Task: estimate the r2SCAN+SOC result for Ba substituting for Sr in SrLaCu2As2 (P-3m1) (1 of 4 replaced) (remark: doubtful: it includes the strain energy of another functional's geometry).
Answer: substitution energy 0.25 eV

Q: What does r2SCAN+D3(BJ) give for Hg substituting for Cd in BaPt2Cd4 (P42/mnm) (1 of 16 replaced)?
A: The density of states within about 0.4 eV of the Fermi level is 0.344 states/eV per atom.

Q: What does r2SCAN give for K4LiCuAsSb (Cm)?
A: The calculated band gap is 1.42 eV.

Task: estimate the r2SCAN result for In substituting for Al in MoCuAl2 (P4/mmm) (In doping level: 6.25%).
Answer: density of states within about 0.4 eV of the Fermi level 0.374 states/eV per atom, spin polarisation near the Fermi level 24.65 % and largest spin moment on one atom 0.592 μB

Q: What does optB88-vdW give for Ga substituting for Au in Au4Cu4Ge (I4/mmm) (1 of 12 replaced)?
A: The density of states within about 0.4 eV of the Fermi level is 0.321 states/eV per atom.

Q: What does HISS give for a neutral native Ag interstitial in Ca2Ag3AlSn4 (P-4m2) (30 atoms/cell)?
A: The density of states within about 0.4 eV of the Fermi level is 0.167 states/eV per atom.

Task: estimate the HSE06 result for ScMo2In4 (I4/mmm).
Answer: bulk modulus 122 GPa

Q: What does rVV10 give for Mo substituting for Se (site 1 of 2) in epsilon-InSe (1 of 16 replaced)?
A: The net spin moment of the cell is 3.999 μB and the largest spin moment on one atom is 2.861 μB.

Q: What does HSE06 give for Y substituting for vanadium in zircon-type ScVO4 (1 of 6 replaced)?
A: The lattice constant c is 6.223 Å, the mean distance from the doped site to its 4 nearest neighbours is 2.165 Å and the change in volume per atom is 4.112 %.

Q: What does r2SCAN+SOC give for the (010) surface of Ba6Mg5Ag (Cmmm) (9.0 Å film)?
A: The work function is 2.65 eV.

Task: estimate the PBEsol+DMFT result for a neutral Nb monovacancy in Cs2NbCl4I2 (I4/mmm) (36 atoms/cell).
Answer: largest lasting moment of a d shell in the paramagnet 0.000 μB and largest instantaneous moment of a d shell 1.559 μB

Task: estimate the r2SCAN result for Ga substituting for Al in LuAuAl (P31m) (1 of 9 replaced).
Answer: density of states within about 0.4 eV of the Fermi level 0.451 states/eV per atom